DFT results

AgCuCl₂ in P3m1; PET-OMat-S (machine-learned potential) (remark: without LO-TO splitting); highest zone-center phonon 245 cm⁻¹
ordered Hf₀.₅Zr₀.₅SSe, freestanding sheet, biaxially strained in plane by -1%; PET-OMat-S+D3(BJ) (machine-learned potential) (remark: without LO-TO splitting); highest zone-center phonon 312 cm⁻¹